HSE06 ΔSCF gives a Hf atom (bonded to 5 O at 1.93 to 2.28 Å; 2.0 Å from the defect's centre; 1.2 Å into the monoclinic HfO2 from the interface) at an O vacancy (charge 0; 2.5 Å into the monoclinic HfO2 from the interface) in a stack of m-phase HfO2(001) on an amorphous SiO2 layer (remark: atoms' shifts narrowly missed their lab check; one small model of the interface; the frozen core made Hf's shifts 21% too large in test molecules) a Hf 4f XPS peak shift on the binding-energy scale, measured from the mean position inside the defect-free monoclinic-phase HfO2 of -0.78 eV.
DD-PBE0 on HSE06 geometries gives the B(Si)-Si(N) complex in β-Si3N4 (charge +1, spin 1/2, on the N site with 3 Si at a mean 1.73 Å, about C1 symmetry, nucleus: Si with 4 N at 1.72 to 1.75 Å, 4.04 Å from the atom with the most spin) (remark: the isotropic part lacks core polarization) an isotropic ²⁹Si hyperfine parameter A_iso of -19.9 MHz and an axial component b of the ²⁹Si hyperfine tensor (A∥ = a + 2b) of -2.09 MHz.
r²SCAN+rVV10 gives the Pt(111)/w-AlN(0001)/Pt(111) capacitor in short circuit (8 cation planes thick, fcc Pt strained to fit the film, abrupt single-domain model, with 2/3 N added for each outermost cation at its top interface, polarized away from the top interface, at the interface that the polarization points away from) (remark: not checked against measurements; an electrode reconstructed) a number of contacts from film N to electrode Pt, normalized by interface area of 4.0 per nm², a closest N(film)···Pt(electrode) contact of 2.05 Å and a mean interfacial bond length between film N and electrode Pt of 2.05 Å.
PBEsol on r²SCAN geometries gives vacancy-mediated migration of Sb in IrO2 (No. 136) (on Ir's site, paired with a vacancy of Ir) (remark: the same calculation in r2SCAN missed its lab check; a structure wasn't relaxed in its final electronic state) an E_a for diffusion at constant c_v of 4.53 eV.
r²SCAN-D4//ωB97X-D3(BJ) predicts that the gas-phase abstraction Ru(CH3)Cp(CO)2 + NH2 → Ru(CH2)Cp(CO)2 + NH3 (remark: the same calculation in ωB97M-V missed its lab check on transition metals' reaction enthalpies) has an enthalpy change of the reaction at 298 K of -33.1 kJ/mol.
RPBE gives MoSi2 (P6222) (C40 structure, in shear on (0001) along [01-10], other stresses relaxed) (remark: not checked against measurements; treated as a metal, though r2SCAN gives it a small gap) an engineering shear strain γ_m corresponding to the stress maximum of 21 %.
r²SCAN gives an In atom (bonded to 6 O at 2.06 to 2.33 Å) in amorphous In2O3 (defect-free, quenched sample 5) (remark: such values missed their lab check, which had only other elements; a learned potential made the glass) a ¹¹⁵In NMR quadrupolar coupling parameter C_Q of -184 MHz and a quadrupolar asymmetry parameter η_Q of 0.11.
RPBE gives the Si vacancy on Si-terminated ThSi2-type LaSi2(101) (ideal cut) (remark: not checked against measurements; its lowest form is 2 × Si vacancy plus Si adatom; a lower form of the defect may exist; may not be converged with the cell's size; another, rearranged cut of this plane is lower; this ideal face wouldn't be stable in equilibrium) an effective formation energy with chemical potentials set by the stoichiometric bulk crystal at 300 °C of -0.65 eV.
r²SCAN molecular dynamics gives one impact of a neutral 25 eV Ne atom on self-supported h-BN sheet one atomic layer thick (incident along the normal, aimed at a point 0.1 Å from the highest B atom, on a line that passes 0.10 Å from B at the top and 1.38 Å from N at the top, slab at 0 K, depths below the host's highest atom, negative above it) (remark: one trajectory, not a mean) a ΔE_pot(t = 49.7 fs) of 14.13 eV, a ΔE_pot(t = 89.8 fs) of 12.94 eV and a ΔE_pot(t = 172.7 fs) of 9.77 eV.
HISS predicts that Sr on Zr's site in monoclinic ZrO2 (P21/c) (net spin 0 μB at charge 0 and 1 μB at charge -1, in a metastable form at charge -1) (remark: one charge is never the lowest (negative U); the carrier changes its orbital on the way; one vibration describes it poorly; the host also self-traps holes; such barriers missed their lab check, and real ones can be far lower) has a classical hole capture barrier at charge -1 from the configuration coordinate diagram of 0.98 eV.
DD-PBE0 on HSE06 geometries predicts that the Be(Si)-Sc(Si) complex in 4H-SiC (4H polytype, charge -2, spin 1/2, on the hexagonal site of Si and the quasi-cubic site of Si, about Cs symmetry, nucleus: Si with 4 C at 1.83 to 1.90 Å, 1.83 Å from the atom with the most spin, mean of 2 alike) (remark: the isotropic part lacks core polarization) has an isotropic ²⁹Si hyperfine parameter A_iso of 27.5 MHz and an axial component b of the ²⁹Si hyperfine tensor (A∥ = a + 2b) of 0.35 MHz.
LAK gives CaNiIn4 (No. 63) (remark: not checked against measurements) a Sharvin conductance per unit area through the (001) plane of 0.443 ×10¹⁵ S/m², a Sharvin conductance per unit area through the (100) plane of 0.545 ×10¹⁵ S/m², a Sharvin conductance per unit area through the (010) plane of 0.354 ×10¹⁵ S/m², a Sharvin conductance per unit area through the (110) plane of 0.538 ×10¹⁵ S/m², a Sharvin conductance per unit area through the (101) plane of 0.524 ×10¹⁵ S/m² and a Sharvin conductance per unit area through the (011) plane of 0.446 ×10¹⁵ S/m².
GGA-PBEsol predicts that antipolar Pbca-Hf0.5Zr0.5O2 with 6.25% of the host cations replaced by cerium (clamped to the polar phase's (001) plane at +3% biaxial strain, in its own lowest orientation, one quasi-random Hf15Zr15Ce2O64 cell) (remark: not checked against measurements) has an energy difference from the polar Pca2_1 film, E − E_film(Pca2_1) of -17.5 meV per formula unit.
RPBE//rev-vdW-DF2 gives the reaction TiBr4* → TiBr3* + Br* on Al-terminated γ-TiAl(110) precovered with 6.6 C2H5 per nm² (1.37 nm² cell) (remark: the surface itself rearranges; may include the slab's own magnetism; the program warned about an electronic state; the barrier may be too high, as the path starts above the reactants' lowest state; the layer rearranges into a higher form than its reference, and a lower one may exist; may include a further rebuilding of the surface; the reactant is unbound in this method, so this means little) a reaction barrier measured from the adsorbed reactant of 2.98 eV.
RPBE//r²SCAN+rVV10 gives the etch step (*Ge)2(*GeH)Ge(SH) + H2O(g) + H2O(g) → (*Ge)(*GeH)Ge(OH)(SH) + *GeH + H2O(g) (H2O breaking the Ge-Ge back bond, with a second H2O as the proton's relay) on Ge(100)-(2×1) with one SH and one H on each dimer, all SH on the same side of the dimer row (at a site where one Ge atom starts bonded to S at 2.26, Ge at 2.45, Ge at 2.46, Ge at 2.50 Å, 1.28 nm² cell) (remark: not checked against measurements; a better way to the gas may need less) an energy of the desorbed gaseous product relative to its adsorbed state of 0.01 eV.
RPBE on rescaled r²SCAN geometries gives one B atom captured by the Si monovacancy in Ni2Si (No. 62) (B next to 9 Ni) (remark: not checked against measurements) a binding energy of interstitial boron to the vacancy excluding ZPE (positive for attraction) of 2.57 eV and an E_b(B–vacancy) for interstitial B (positive = bound, incl. r²SCAN ZPE) of 2.62 eV.